hexagonal Y3MnAl3Si2 (P-62m) by PBEsol+DMFT => max. long-lived d moment (PM state) 2.347 μB, maximum instantaneous local moment of a d shell 2.806 μB
Ni3Cu7 (C2/m), (010) surface, 5.3 Å film by HSE06 hybrid DFT => mean density of states in a window of roughly ±0.2 eV centred on E_F 0.315 states/eV per atom
rhombohedral Sc4PdCu2Ga (10-10) surface (R-3m), 5.3 Å thick layer by HISS => calculated bandgap 0.00 eV
Ti2NAs (P63/mmc), Pb substituting for Ti, 1 in 16 by PET-OMAD-S (machine-learned potential) => substitution energy E_sub 6.50 eV
orthorhombic Mg2Rh3Si (0 1 0) surface (Cmmm), 6.3 Å thick layer by HLE17 (remark: doubtful) => work function φ 4.98 eV
orthorhombic In7AlSb8 (Amm2), neutral In vacancy defect (site 2 of 4), 32-site supercell, all Δμ = 0 relative to the elemental phases by r2SCAN meta-GGA => E_form 2.70 eV
orthorhombic ZrAuGaSn (Pmmm), neutral Au-on-Zr antisite defect, 32-atom simulation cell by HSE06 hybrid DFT => mean density of states in a window of roughly ±0.4 eV centred on E_F 0.352 states/eV per atom
stannite-type Ag2ZnSnS4, Ag-site Pb, 1 out of 8 by PBEsol+D3(BJ) (remark: doubtful: it includes the strain energy of another functional's geometry) => substitution energy E_sub 0.62 eV
trigonal CrHfCN (P3m1) by r2SCAN meta-GGA => maximum local spin moment 2.577 μB
orthorhombic Nb5Te (0 1 0) surface (Cmmm), 13.7 Å thick layer by HSE06 hybrid DFT => work function φ 4.96 eV
tetragonal CeRh2B2C (1 0 0) surface (I4/mmm), 7.6 Å thick layer by DFT (PBEsol) (remark: doubtful: the average over energy may be far from the value at the Fermi level itself, and can even change the other way) => mean density of states in a window of roughly ±0.2 eV centred on E_F 1.677 states/eV per atom
LaAgF4 (P4/mmm), (101) surface, 13.2 Å film by vdW-DF-cx => conduction band minimum below the vacuum level 3.28 eV
WMo2S5Te, sheet by DFT (PBEsol) (remark: doubtful) => VBM depth below vacuum 5.26 eV
hexagonal WMn2 (P63/mmc) by PET-OMat-S (machine-learned potential) => arithmetic mean of the Voigt and Reuss shear moduli 100.5 GPa, VRH-averaged elastic modulus E 266.9 GPa, elastic stiffness constant C11 396.5 GPa, elastic stiffness constant C12 193.2 GPa, elastic stiffness constant C13 185.5 GPa, elastic stiffness constant C33 410.9 GPa
L12 Ni3Ge (Pm-3m), Ge-site Bi, 1 out of 8 by HSE12s => mean density of states in a window of roughly ±0.4 eV centred on E_F 0.362 states/eV per atom
monoclinic In2Te3 (C2/m), sheet, 2L by HSE06+D3 => VBM depth below vacuum 5.30 eV
tetragonal Lu2Si2O7 (P41212), neutral Si vacancy defect, 44-site supercell, all Δμ = 0 relative to the elemental phases by AM05 (remark: doubtful: it includes the strain energy of another functional's geometry) => E_form 12.86 eV
monoclinic Cd2OS (0 1 0) surface (Cm), 3.9 Å thick layer by r2SCAN+D3(BJ) => VBM depth below vacuum 6.29 eV
tetragonal IrCo2Ni2Al5 (1 1 0) surface (P4mm), 6.1 Å thick layer by r2SCAN meta-GGA => mean density of states in a window of roughly ±0.2 eV centred on E_F 0.438 states/eV per atom, spin polarisation in the vicinity of the Fermi level -1.72 %, maximum local spin moment 1.044 μB
L12 TiAl3 (Pm-3m) by r2SCAN+SOC => mean density of states in a window of roughly ±0.4 eV centred on E_F 0.502 states/eV per atom
tetragonal GeScGaTe4 (I-4) by HSE06 hybrid DFT => V/N 35.6 A^3/atom
monoclinic Sr2CaIn2As4 (0 1 0) surface (C2/m), 8.5 Å thick layer by MACE-MPA-0 (machine-learned potential) => surface energy per unit area 0.63 J m⁻²
stishovite (SiO2) (P42/mnm), (1 0 0) surface plane, 8.4 Å thick layer by HSE06+BSE => E_b (lowest direct exciton) 1.448 eV, lowest optically allowed excitonic transition energy 5.404 eV
tetragonal Ta6WMo (1 0 0) surface (I4/mmm), 11.4 Å thick layer by DFT (PBEsol) => surface energy per unit area 2.78 J m⁻²
monoclinic La6PAs5 (0 1 0) surface (C2/m), 12.9 Å thick layer by GAM => VBM depth below vacuum 3.39 eV
hexagonal MgSn5 (10-10) surface (P-62m), 14.8 Å thick layer by BEEF-vdW (remark: doubtful) => mean density of states in a window of roughly ±0.2 eV centred on E_F 0.467 states/eV per atom
monoclinic CdSnAsSb (0 1 0) surface (Cc), 9.0 Å thick layer by r2SCAN+D3(BJ)-ATM => conduction band minimum below the vacuum level 4.31 eV
tetragonal TaMo7 (P4/mmm), neutral Ta vacancy defect, 32-atom simulation cell by r2SCAN meta-GGA => mean density of states in a window of roughly ±0.4 eV centred on E_F 0.578 states/eV per atom
triclinic AuCoF6 (P-1), sheet, 2L by HSE12 => VBM depth below vacuum 10.99 eV
rhombohedral Pt3B2 (R-3c) by HSE06 hybrid DFT => formation energy -0.33 eV per atom
tetragonal MgCd3Po4 (I-42m) by r2SCANh => calculated width of the largest electronic gap close to E_F 0.724 eV, calculated E_LUMO − E_HOMO 0.724 eV
tetragonal Ag6SiSO8 (I41/amd), Ag-site Mn (4-fold site), 1 out of 12 by DFT (PBEsol) (remark: doubtful: the moment doesn't fit the electron count, so bands are partly filled on this k-mesh) => total spin moment per cell 4.966 μB, maximum local spin moment 4.205 μB